compound & system & theory & remark & Si 2p binding energy shift relative to the average inside the Si layer [eV] & initial-state shift ΔE$_B$ of the Si 2p level relative to its mean in the interior of the silicon [eV] & Si 2p final-state shift vs. the mean BE inside the Si layer [eV] \\
\hline
model structure 4 for the SiO$_2$-on-Si(001) system & Si atom (bonded to 4 O at 1.60 to 1.62 Å; 6.0 Å into the amorphous SiO2 from the interface) in a stack & PBEsol ΔSCF on HSE06 geometries & atoms' shifts narrowly missed their lab check; one small model of the interface; the frozen core made Si's shifts 12% too large in test molecules; includes this model's interface dipole & 3.67 & 1.29 & 2.38 \\